Computed values

With DFT (PBEsol), we obtain for Ir₄MnSi₃Y₂ (P-4m2, tetragonal) (remark: not the ground state) a density of states within about 0.4 eV of the Fermi energy of 0.598 states/eV per atom, a spin polarization near EF of -10.46 % and a maximum local spin moment of 1.711 μB. With HSE12s, we obtain for a Br dopant on a S site (3-fold site) in AlS₈Ta₄ (F-43m, cubic) (3.12% Br) (remark: doubtful: the cells may differ in a second way, such as a distortion that only some of them made, so their differences needn't come from the stated change) a density of states within about 0.4 eV of the Fermi energy of 0.176 states/eV per atom. With DFT-LDA, we obtain for BaCuO2 (P4/mmm) a density of states within about 0.4 eV of the Fermi energy of 0.392 states/eV per atom. With SCAN, we obtain for BaGa (P6₃/mmc, hexagonal) a density of states within about 0.4 eV of the Fermi energy of 0.887 states/eV per atom. Calculations on Mg substituting for Sc (next to 4 Ag, 3 Ga and 1 Zn) in Sc4Ag2ZnGa (R-3m) (1 in 16) with BEEF-vdW yield a density of states within about 0.4 eV of the Fermi energy of 0.896 states/eV per atom. Calculations on Au₆La₆Ni₆SbSn₁₁ (Cmm2, orthorhombic) with r2SCAN meta-GGA yield a density of states within about 0.4 eV of the Fermi energy of 0.392 states/eV per atom. With HSE06 hybrid DFT, we obtain for Ag₂NbPd₅ (Fmmm, orthorhombic) a density of states within about 0.4 eV of the Fermi energy of 0.340 states/eV per atom. Calculations on a neutral Ga-on-Zn antisite defect in Ga₂YZn (P4/mmm, tetragonal) (32-atom cell) with v2-sregTM yield a density of states within about 0.4 eV of the Fermi energy of 0.335 states/eV per atom. With r2SCAN meta-GGA, we obtain for a neutral Cu-on-Rh antisite defect in CuRh (P4/nmm, tetragonal) (32-atom cell) a density of states within about 0.4 eV of the Fermi energy of 0.934 states/eV per atom. Calculations on a neutral Ga-on-Sb antisite in Sc10Ga3Sb3 (P-62m) (32-atom cell) with r2SCAN meta-GGA yield a density of states within about 0.4 eV of the Fermi energy of 0.684 states/eV per atom. Calculations on Ga substituting for Al in Pt2PdAl (P4/mbm) (1 in 8) with rev-vdW-DF2 yield a density of states within about 0.4 eV of the Fermi energy of 0.612 states/eV per atom. Calculations on IrRh₂Zn₃Zr₃ (P31m, trigonal) with TASK yield a density of states within about 0.4 eV of the Fermi energy of 0.653 states/eV per atom. With SOGGA, we obtain for a neutral Mn-on-Ti antisite defect in Mn₄MoTi (F-43m, cubic) (24-atom cell) a density of states within about 0.4 eV of the Fermi energy of 1.362 states/eV per atom, a spin polarization near EF of -6.52 %, a total spin magnetic moment of the cell of 0.827 μB and a maximum local spin moment of 2.440 μB. Calculations on a La dopant on a Sr site in Ba₅Ca₅Sr₂ (C2/m, monoclinic) (1 in 6) with EV93 yield a density of states within about 0.4 eV of the Fermi energy of 1.514 states/eV per atom. Calculations on a neutral Ni-on-V antisite in Zr2VNi3 (R-3m) (24-atom cell) with DFT-LDA yield a density of states within about 0.4 eV of the Fermi energy of 1.182 states/eV per atom. With DFT (PBEsol), we obtain for Gd2Pd4SiGe3 (Amm2) a density of states within about 0.4 eV of the Fermi energy of 0.691 states/eV per atom, a spin polarization near EF of -26.69 %, an isotropic shear modulus μ (Hill approximation) of 44.25 GPa, a Hill Young's modulus EH of 118.9 GPa, a Γ-point frequency of the computational cell's topmost phonon branch of 357.3 1/cm and a maximum local spin moment of 7.007 μB.